DFT results

Calculations on a Ga atom (neighbours O at 1.83, 1.83, 1.86 and 1.88 Å; nearest metal Ga at 2.87 Å; 3.99 Å from the defect) at interstitial H (charge 0; as a hydroxyl; nearest metals Ga at 2.1 Å, Ga at 2.5 Å, Ga at 2.6 Å, Ga at 3.0 Å and Ga at 3.0 Å) in amorphous-phase Ga$_{2}$O$_{3}$ with r2SCAN (remark: not checked against measurements; a learned potential made the glass; it may ionize in a larger cell; this method's Ga and In couplings were 30 to 70% too small in two measured radicals; the isotropic part lacks core polarization; this form is never the stable one in HSE06) yield an isotropic ⁶⁹Ga hyperfine coupling of 97.0 MHz, a principal ⁶⁹Ga hyperfine value (smallest in size) of 95.0 MHz, a principal ⁶⁹Ga hyperfine value (middle in size) of 95.0 MHz and a principal ⁶⁹Ga hyperfine value (largest in size) of 101 MHz. Calculations on a Ga atom (neighbours O at 1.79, 1.80 and 1.84 Å; nearest metal Zn at 2.85 Å; 1.9 Å from the defect) at an O vacancy (charge +1; the missing O was bonded to 2 In and 1 Ga; nearest metals In at 1.6 Å, Ga at 1.9 Å, Zn at 2.5 Å, In at 2.8 Å and Ga at 3.0 Å) in low-density a-InGaZnO$_{4}$ model with ρ = 4.75 g·cm⁻³ with LAK on r²SCAN geometries (remark: not checked against measurements; a learned potential made the glass; the isotropic part lacks core polarization; this form is never the stable one in HSE06) yield an isotropic ⁶⁹Ga hyperfine coupling of 374 MHz, a principal ⁶⁹Ga hyperfine value (smallest in size) of 327 MHz, a principal ⁶⁹Ga hyperfine value (middle in size) of 329 MHz and a principal ⁶⁹Ga hyperfine value (largest in size) of 468 MHz.